Computed values

Within HSE06 on r2SCAN geometries, an O atom (bonded to 4 Zn; 2.62 Å from the defect) at interstitial H (charge -1; as H on metal; nearest metals Zn at 1.7 Å, In at 1.9 Å, Zn at 2.2 Å, Zn at 3.3 Å and Zn at 3.3 Å) in amorphous oxide with a metal composition of In:Ga:Zn = 5:1:6 (remark: such values missed their lab check; a learned potential made the glass; usually not the lowest form at this charge) is found to have a ¹⁷O NMR quadrupolar coupling parameter C_Q of 0.99 MHz.
An O atom (bonded to 4 In at 2.15 to 2.32 Å) in non-crystalline In-Ga oxide of metal composition In:Ga = 2:1 (defect-free quenched configuration #8) was studied in r2SCAN with semicore states (remark: such values missed their lab check; a learned potential made the glass), where its ¹⁷O NMR quadrupolar coupling parameter C_Q equals -2.89 MHz.
An O atom (of a hydroxyl; neighbours Ga at 1.87 Å (which has 4 O), In at 2.20 Å (5 O); H at 0.975 Å; 0.97 Å from the defect) at interstitial H (charge +1; as a hydroxyl; nearest metals Ga at 2.4 Å, In at 2.6 Å, Ga at 2.7 Å, Zn at 2.9 Å and Ga at 3.2 Å) in amorphous oxide with a metal composition of In:Ga:Zn = 1:3:2 was studied in r2SCAN meta-GGA (remark: such values missed their lab check; a learned potential made the glass), where its ¹⁷O NMR quadrupolar coupling parameter C_Q equals -6.21 MHz and its asymmetry parameter of the nuclear quadrupole interaction equals 0.78.
An O atom (neighbours Ga at 1.85 Å (which has 4 O), Ga at 1.91 Å (4 O), Zn at 2.11 Å (4 O); 1.55 Å from the defect) at an O vacancy (charge +2; the missing O was bonded to 2 Ga and 2 Zn; nearest metals Ga at 1.8 Å, Ga at 2.0 Å, Zn at 2.1 Å, Zn at 2.6 Å and Zn at 3.4 Å) in non-crystalline Ga-Zn oxide of metal composition Ga:Zn = 1:1 was studied in r2SCAN meta-GGA (remark: such values missed their lab check; a learned potential made the glass), where its ¹⁷O NMR quadrupolar coupling parameter C_Q equals 4.92 MHz and its asymmetry parameter of the nuclear quadrupole interaction equals 0.37.
An O atom (bonded to 1 In and 2 Ga; 3.65 Å from the defect) at an O vacancy with one H 2.1 Å away (charge -1; as H on metal; the missing O was bonded to 1 In and 2 Ga; the metals nearest to the vacant site are Ga at 1.4 Å, In at 1.7 Å, Ga at 2.5 Å, Ga at 3.4 Å and Ga at 3.4 Å) in non-crystalline In-Ga oxide of metal composition In:Ga = 1:1 was studied in LAK on r2SCAN geometries (remark: such values missed their lab check; a learned potential made the glass; the structure isn't a minimum in HSE06; metals trap two of the electrons, and in HSE06 such forms are almost never as stable as charge +1), where its ¹⁷O NMR quadrupolar coupling parameter C_Q equals 5.88 MHz.
An O atom (neighbours Zn at 2.01 Å (which has 4 O), In at 2.03 Å (4 O), In at 2.17 Å (6 O), In at 2.23 Å (6 O); 3.92 Å from the defect) at an O vacancy (charge +2; the missing O was bonded to 3 In and 1 Zn; nearest metals In at 2.3 Å, Zn at 2.4 Å, In at 2.7 Å, In at 2.8 Å and In at 3.0 Å) in non-crystalline In-Zn oxide of metal composition In:Zn = 2:1 was studied in HSE06 on r2SCAN geometries (remark: such values missed their lab check; a learned potential made the glass; includes a lasting rearrangement of the glass), where its ¹⁷O NMR quadrupolar coupling parameter C_Q equals -3.40 MHz and its asymmetry parameter of the nuclear quadrupole interaction equals 0.18.
Within LAK on r2SCAN geometries, an O atom (bonded to 2 Ga and 2 Zn at 1.84 to 2.18 Å) in amorphous oxide with a metal composition of In:Ga:Zn = 1:2:1 (defect-free quenched configuration #8) (remark: such values missed their lab check; a learned potential made the glass; the sign means little, as η is near 1) is found to have a ¹⁷O NMR quadrupolar coupling parameter C_Q of -1.97 MHz.
An O atom (bonded to 3 In and 1 Zn; 3.57 Å from the defect) at an O vacancy (charge +2; the missing O was bonded to 2 In and 1 Zn; nearest metals Zn at 2.3 Å, In at 2.3 Å, In at 2.5 Å, Zn at 3.0 Å and Zn at 3.1 Å) in non-crystalline In-Zn oxide of metal composition In:Zn = 5:1 was studied in HSE06 on r2SCAN geometries (remark: such values missed their lab check; a learned potential made the glass; the sign means little, as η is near 1), where its ¹⁷O NMR quadrupolar coupling parameter C_Q equals 3.25 MHz.
An O atom (bonded to 3 In and 1 Zn at 2.06 to 2.16 Å) in non-crystalline In-Zn oxide of metal composition In:Zn = 1:1 (defect-free quenched configuration #5) was studied in r2SCAN with semicore states (remark: such values missed their lab check; a learned potential made the glass), where its ¹⁷O NMR quadrupolar coupling parameter C_Q equals -3.41 MHz.
Within HSE06 on r2SCAN geometries, an O atom (bonded to 3 Ga; 2.58 Å from the defect) at interstitial H (charge -1; as H on metal; nearest metals Ga at 1.5 Å, Ga at 2.5 Å, Ga at 3.0 Å, Ga at 3.1 Å and Ga at 3.3 Å) in amorphous In-Ga oxide (In:Ga = 1:2) (remark: such values missed their lab check; a learned potential made the glass; usually not the lowest form at this charge) is found to have a ¹⁷O NMR quadrupolar coupling parameter C_Q of 5.86 MHz.
An O atom (bonded to 1 In, 1 Ga and 1 Zn; 2.47 Å from the defect) at an O vacancy with one H 2.7 Å away (charge -1; as H on metal; the missing O was bonded to 1 In and 2 Zn; the metals nearest to the vacant site are Zn at 1.2 Å, Zn at 1.8 Å, In at 2.3 Å, Ga at 2.9 Å and Ga at 2.9 Å) in InGaZnO₄ in the amorphous phase was studied in LAK on r2SCAN geometries (remark: such values missed their lab check; a learned potential made the glass; metals trap two of the electrons, and in HSE06 such forms are almost never as stable as charge +1), where its ¹⁷O NMR quadrupolar coupling parameter C_Q equals 4.34 MHz.
Within HSE06 on r2SCAN geometries, an O atom (bonded to 1 In and 2 Ga; to 2 In and 2 Ga without the defect; 2.84 Å from the defect) at an O vacancy (charge +2; the missing O was bonded to 2 In and 1 Zn; nearest metals In at 2.3 Å, Zn at 2.6 Å, Zn at 2.8 Å, In at 2.9 Å and Zn at 3.2 Å) in amorphous In-Ga-Zn oxide (In:Ga:Zn = 2:1:2) (remark: such values missed their lab check; a learned potential made the glass) is found to have a ¹⁷O NMR quadrupolar coupling parameter C_Q of 3.27 MHz.
An O atom (bonded to 3 Ga; 2.95 Å from the defect) at an O vacancy holding one H (charge +1; as H on metal; the missing O was bonded to 1 In and 2 Ga; nearest metals Ga at 1.8 Å, In at 2.2 Å, Ga at 2.5 Å, Ga at 3.4 Å and Ga at 3.8 Å) in amorphous In-Ga-Zn oxide (In:Ga:Zn = 2:3:1) was studied in r2SCAN meta-GGA (remark: such values missed their lab check; a learned potential made the glass), where its ¹⁷O NMR quadrupolar coupling parameter C_Q equals 5.86 MHz and its asymmetry parameter of the nuclear quadrupole interaction equals 0.08.
Within LAK on r2SCAN geometries, an O atom (bonded to 1 In and 2 Zn; to 1 In and 3 Zn without the defect; 2.88 Å from the defect) at an O vacancy (charge +2; the missing O was bonded to 1 In and 3 Zn; nearest metals Zn at 2.2 Å, Zn at 2.2 Å, In at 2.6 Å, Zn at 2.6 Å and Zn at 3.5 Å) in non-crystalline In-Zn oxide of metal composition In:Zn = 1:3 (remark: such values missed their lab check; a learned potential made the glass; the sign means little, as η is near 1) is found to have a ¹⁷O NMR quadrupolar coupling parameter C_Q of -3.63 MHz.
Within HSE06 on r2SCAN geometries, an O atom (bonded to 2 Ga and 1 Zn; 2.97 Å from the defect) at an O vacancy holding one H (charge -1; as H on metal; the missing O was bonded to 3 Ga; nearest metals Ga at 1.2 Å, Ga at 1.8 Å, Ga at 2.8 Å, Ga at 2.9 Å and Zn at 3.5 Å) in non-crystalline Ga-Zn oxide of metal composition Ga:Zn = 2:1 (remark: such values missed their lab check; a learned potential made the glass; metals trap two of the electrons; the sign means little, as η is near 1) is found to have a ¹⁷O NMR quadrupolar coupling parameter C_Q of -3.95 MHz.
An O atom (bonded to 1 In and 2 Ga; 3.29 Å from the defect) at an O vacancy (charge 0; the missing O was bonded to 3 Ga; nearest metals Ga at 1.5 Å, Ga at 1.6 Å, Ga at 2.1 Å, Ga at 3.3 Å and Ga at 3.4 Å) in non-crystalline In-Ga oxide of metal composition In:Ga = 1:5 was studied in LAK on r2SCAN geometries (remark: such values missed their lab check; a learned potential made the glass), where its ¹⁷O NMR quadrupolar coupling parameter C_Q equals 4.92 MHz.
An O atom (bonded to 3 In and 1 Zn at 1.98 to 2.22 Å) in amorphous oxide with a metal composition of In:Ga:Zn = 3:1:1 (defect-free quenched configuration #8) was studied in LAK on r2SCAN geometries (remark: such values missed their lab check; a learned potential made the glass; the sign means little, as η is near 1), where its ¹⁷O NMR quadrupolar coupling parameter C_Q equals -0.84 MHz.
Within HSE06 on r2SCAN geometries, an O atom (bonded to 2 In and 2 Ga; 3.27 Å from the defect) at an O vacancy with one H 3.5 Å away (charge -1; as H on metal; the missing O was bonded to 1 Ga and 3 Zn; the metals nearest to the vacant site are Zn at 1.5 Å, Ga at 1.7 Å, Zn at 2.0 Å, In at 3.3 Å and Ga at 3.5 Å) in amorphous oxide with a metal composition of In:Ga:Zn = 3:2:1 (remark: such values missed their lab check; a learned potential made the glass; metals trap two of the electrons, and in HSE06 such forms are almost never as stable as charge +1) is found to have a ¹⁷O NMR quadrupolar coupling parameter C_Q of -1.73 MHz.
An O atom (bonded to 3 In; 3.57 Å from the defect) at an O vacancy with one H 3.5 Å away (charge -1; as H on metal; the missing O was bonded to 3 In and 1 Zn; the metals nearest to the vacant site are In at 1.9 Å, In at 2.2 Å, In at 2.2 Å, In at 2.4 Å and Zn at 2.9 Å) in amorphous oxide with a metal composition of In:Ga:Zn = 4:2:3 was studied in r2SCAN meta-GGA (remark: such values missed their lab check; a learned potential made the glass; it may ionize in a larger cell; metals trap two of the electrons, and in HSE06 such forms are almost never as stable as charge +1), where its ¹⁷O NMR quadrupolar coupling parameter C_Q equals 3.35 MHz and its asymmetry parameter of the nuclear quadrupole interaction equals 0.88.
Within r2SCAN meta-GGA, an O atom (bonded to 4 Zn; 2.66 Å from the defect) at an O vacancy (charge +2; the missing O was bonded to 4 Zn; nearest metals Zn at 2.1 Å, Zn at 2.4 Å, Zn at 2.6 Å, Zn at 3.0 Å and Ga at 3.2 Å) in non-crystalline Ga-Zn oxide of metal composition Ga:Zn = 1:5 (remark: such values missed their lab check; a learned potential made the glass; includes a lasting rearrangement of the glass) is found to have a ¹⁷O NMR quadrupolar coupling parameter C_Q of -1.31 MHz and an asymmetry parameter of the nuclear quadrupole interaction of 0.28.
An O atom (bonded to 1 In and 3 Zn; 2.98 Å from the defect) at two interstitial H from a split H2 (charge 0; as one H on metal and a hydroxyl; the metals nearest to either H are Zn at 1.7 Å, Zn at 1.8 Å, Ga at 2.3 Å, Zn at 2.5 Å and In at 2.7 Å) in amorphous oxide with a metal composition of In:Ga:Zn = 1:3:6 was studied in r2SCAN meta-GGA (remark: such values missed their lab check; a learned potential made the glass), where its ¹⁷O NMR quadrupolar coupling parameter C_Q equals -2.44 MHz and its asymmetry parameter of the nuclear quadrupole interaction equals 0.72.
Within HSE06 on r2SCAN geometries, an O atom (bonded to 1 In, 2 Ga and 1 Zn; 2.77 Å from the defect) at interstitial H (charge -1; as H on metal; nearest metals Ga at 1.6 Å, Ga at 1.8 Å, Zn at 2.8 Å, Ga at 3.1 Å and In at 3.2 Å) in amorphous oxide with a metal composition of In:Ga:Zn = 1:4:1 (remark: such values missed their lab check; a learned potential made the glass; usually not the lowest form at this charge; the sign means little, as η is near 1) is found to have a ¹⁷O NMR quadrupolar coupling parameter C_Q of 2.04 MHz.
An O atom (bonded to 3 Ga; 3.10 Å from the defect) at interstitial H (charge -1; as H on metal; nearest metals Ga at 1.5 Å, Ga at 2.4 Å, Ga at 3.1 Å, Ga at 3.2 Å and Ga at 3.3 Å) in amorphous Ga2O3 was studied in HSE06 on r2SCAN geometries (remark: such values missed their lab check; a learned potential made the glass; usually not the lowest form at this charge), where its ¹⁷O NMR quadrupolar coupling parameter C_Q equals 5.80 MHz.
An O atom (bonded to 2 In and 1 Zn at 1.95 to 2.10 Å) in amorphous In-Zn oxide (In:Zn = 1:2) (defect-free, quenched sample 7) was studied in r2SCAN with semicore states (remark: such values missed their lab check; a learned potential made the glass), where its ¹⁷O NMR quadrupolar coupling parameter C_Q equals 4.85 MHz.